Crystal & Symmetry & Theory & Volume [Å³/atom] \\
\hline
ordered Zn$_{0.5}$Cd$_{0.5}$AlGaO$_{4}$ & C2/m, monoclinic & HSE & 10.4 \\